Calculated properties

formula & symmetry & system & functional & result \\
\hline
barium metaniobate & P4, No. 75 & - & r²SCAN & position of the hole polaron level relative to the valence band edge 2.20 eV; self-trapping energy for holes 0.77 eV \\
NbOsIrZn & F$\bar{4}$3m, No. 216 & H interstitial (H$_{\mathrm{i}}$) & r²SCAN & H binding energy (one added atom) -1.13 eV; V(host + one H atom) − V(host) 3.9 Å^3; difference in total cell magnetic moment (with minus without one interstitial H atom) 0.50 μB \\
BaSrCuAlO$_3$Te & P4/nmm, No. 129 & - & HSE06+D3 & calculated band-gap energy 2.0 eV \\
Rb$_3$Sc$_2$AlF$_{12}$ & P$\bar{1}$, No. 2 & non-spin-polarized & r²SCAN & formation enthalpy -3.8 eV/atom \\
CuNi$_{40}$IrTe$_{32}$ & Pm, No. 6 & - & r²SCAN & formation energy ΔE$_{cp}$ relative to the most competing phases 18 meV/atom; N(E$_F$) 0.60 per eV per atom \\
Sr$_8$Ti$_7$O$_{20}$(O$_2$)$_2$ & P2$_1$/c, No. 14 & - & r2SCAN+U & B$_0$ 140 GPa \\
Y$_3$InN (210) & Pm$\bar{3}$m, No. 221 & - & r²SCAN & work function 3.2 eV \\
InGaS2 & I4/mcm & - & r2SCAN+rVV10 & net spin moment 0.0 μ_B/atom \\
AlTaN$_2$ & P6$_3$/mmc, No. 194 & - & HSE & calculated direct band gap 2.20 eV; calculated electronic band gap E$_g$ with SOC included 1.62 eV \\
ordered Ta$_{0.5}$Nb$_{0.5}$C (10$\bar{1}$2) & P6$_3$/mmc, No. 194 & - & r²SCAN & work function 4.6 eV \\
half-Heusler ZrRuTe & - & - & HSE & calculated direct band gap 1.82 eV; calculated electronic band gap E$_g$ with SOC included 1.78 eV \\
Sr4Ag6HgCd(AsO4)6 & P-1 & - & r2SCANh & calculated electronic band gap E$_g$ with SOC included 2.17 eV; ρ$_{calc}$ 5.82 g/cc; formation energy ΔE$_{cp}$ relative to the most competing phases 31 meV/atom \\